* tetragonal Ta3Cr [P4/mmm], +2% biaxial strain in the (100) plane: r2SCAN+SOC electronic density of states near the Fermi level (within about 0.2 eV) 1.152 states/eV per atom, mean carrier speed at the Fermi energy 4.146 10⁵ m/s, energy difference ΔE with respect to the unstrained lattice 9.254 meV/atom, average in-plane stress (tensile positive) 5.040 GPa
* Mo3Al2Cu3 [P-4m2]: HSE06 electronic density of states near the Fermi level (within about 0.2 eV) 0.429 states/eV per atom
* tetragonal ordered Ta0.5Nb0.5Au [P4/mmm], on the lattice of TaNbPd2: MS0 electronic density of states near the Fermi level (within about 0.2 eV) 0.672 states/eV per atom
* rutile VO2 [P42/mnm], +1% uniaxial strain along [110]: LDA electronic density of states near the Fermi level (within about 0.2 eV) 0.639 states/eV per atom, near-EF spin polarization 57.00 %, largest atomic spin magnetic moment 0.745 μB
* delafossite PtCoO2, +0.75% shear strain between [0001] and [11-20]: r2SCAN electronic density of states near the Fermi level (within about 0.2 eV) 0.118 states/eV per atom, ħω_p (directional average) 4.815 eV, ρ × λ (directional average) 22.33 10⁻¹⁶ Ω m², energy difference ΔE with respect to the unstrained lattice 0.154 meV/atom, shearing stress 0.645 GPa
* Ta3Be2 [P4/mbm]: r2SCAN electronic density of states near the Fermi level (within about 0.2 eV) 0.745 states/eV per atom
* TiV2MoSe6 [R3]: TASK electronic density of states near the Fermi level (within about 0.2 eV) 0.355 states/eV per atom, near-EF spin polarization 100 %, largest atomic spin magnetic moment 2.504 μB
* trigonal WZrS2Se2 [P3m1], on the lattice of WVS2Se2: rVV10 electronic density of states near the Fermi level (within about 0.2 eV) 0.380 states/eV per atom
* trigonal MgYNi2Ga2 [P-3m1]: r2SCAN+rVV10 electronic density of states near the Fermi level (within about 0.2 eV) 0.580 states/eV per atom
* orthorhombic Ba2MgCd3Ge4 [C222], +0.5% biaxial strain in the (001) plane: r2SCAN-L (remark: doubtful) electronic density of states near the Fermi level (within about 0.2 eV) 0.317 states/eV per atom
* monoclinic Ta2W2Ru [C2/m]: HSE03+SOC electronic density of states near the Fermi level (within about 0.2 eV) 0.603 states/eV per atom
* cubic LiMgPtSn [F-43m]: LDA electronic density of states near the Fermi level (within about 0.2 eV) 0.264 states/eV per atom, mean carrier speed at the Fermi energy 9.875 10⁵ m/s
* WMnFeAl [F-43m], -1% biaxial strain in the (001) plane: BEEF-vdW electronic density of states near the Fermi level (within about 0.2 eV) 0.217 states/eV per atom, mean carrier speed at the Fermi energy 2.133 10⁵ m/s, energy difference ΔE with respect to the unstrained lattice 3.872 meV/atom, average in-plane stress (tensile positive) -4.824 GPa
* tetragonal Sr2Ir2GaGe [P4mm]: optB86b-vdW electronic density of states near the Fermi level (within about 0.2 eV) 0.530 states/eV per atom
* monoclinic InAl3N3Sb [Pm], on the lattice of InAl3N3As: r2SCAN electronic density of states near the Fermi level (within about 0.2 eV) 0.121 states/eV per atom
* tetragonal HfPt2 [I4/mmm]: MS-B86bl electronic density of states near the Fermi level (within about 0.2 eV) 0.593 states/eV per atom, mean carrier speed at the Fermi energy 4.132 10⁵ m/s